Calculated properties

crystal, system, theory, remark, result
"silicon (100) surface, 2×1 dimer reconstruction, with one hydrogen atom on each dimer atom", "reaction Ru(tmm)(CO)3 → Ru(tmm)(CO)2* + CO (Ru(tmm)(CO)3 = tricarbonyl(trimethylenemethane)ruthenium), 1.18 nm² cell", HSE06-D3(BJ)//r2SCAN+rVV10, r2SCAN+rVV10 missed its lab check on barriers, Ea from the adsorbed state 1.68 eV; ETS relative to the separated reactants 1.19 eV
"amorphous SiO2 of ordinary density, built by bond switching", "reaction Si-O + NH3 → Si-NH2 + H-O of one molecule with one Si-O bond, at one 1.63 Å bond picked for a low transition state, with the attacked Si bonded to 4 O, and the leaving O to 2 Si at an angle of 133° to the bond", PBE0-D3(BJ) on r2SCAN+rVV10 geometries, "barely checked against measurements; the glass is a bond-switching model; other bonds change too; probably about 0.2 eV too low, to judge by coupled cluster on molecules; includes the molecule's move from another atom, where it may react more easily", ETS − E(lowest state of the molecule beside the bond) 1.12 eV
"Si0.5Ge0.5(100), with OH on each dimer's Si and H on its Ge, on alternate sides of the row", "reaction aniline → NHPh* + H* (by N-H scission, opening one of the surface's Si-Ge bonds), 1.22 nm² cell", HSE06-D3(BJ)//r2SCAN+rVV10, r2SCAN+rVV10 missed its lab check on barriers; a higher saddle may lie on the way; one random arrangement of the alloy, Ea from the adsorbed state 0.95 eV; ETS relative to the separated reactants 0.12 eV
β-Si3N4(0001) with 6.0 NH2 and 6.0 NH per nm², "etch step (*N)2Si(OH)2 + H2O(g) → (*N)Si(OH)3 + *NH (H2O breaking the Si-N back bond; once the site has reacted with 1 H2O; the site also has a dative bond to *NH2), 1.50 nm² cell", RPBE//r2SCAN+rVV10, r2SCAN+rVV10 missed its lab check on barriers; a higher saddle may lie on the way; a lower path may exist, intrinsic activation energy (relative to the adsorbed reactant) 1.46 eV; transition state energy with respect to the separated reactants 1.20 eV
bare W(110), "reaction Ru(tmm)(CO)3 → Ru(CO)3* + tmm* (Ru(tmm)(CO)3 = tricarbonyl(trimethylenemethane)ruthenium), 1.13 nm² cell", rev-vdW-DF2//r2SCAN+rVV10, r2SCAN+rVV10 missed its lab check on barriers; a higher saddle may lie on the way; the adsorbed molecule has a nearly broken bond, Ea from the adsorbed state 0.99 eV
bare TiN(100) surface, "reaction PhSH → SH* + C6H5* (PhSH = benzenethiol), 1.16 nm² cell", r2SCAN+rVV10, this method missed its lab check on barriers, Ea from the adsorbed state 0.69 eV; ETS relative to the separated reactants -0.51 eV